First-principles data

PBEsol on HSE06 geometries predicts that Ti substituting for Ga in ZB gallium arsenide (charge -1, spin 1, about Td symmetry, nucleus: As with 4 Ga at 2.44 to 2.45 Å, 6.21 Å from the atom with the most spin, mean of 12 alike) has an arsenic-75 quadrupolar coupling constant CQ of -7.07 MHz and an atomic spin population (Voronoi partitioning) of 0.003 electrons.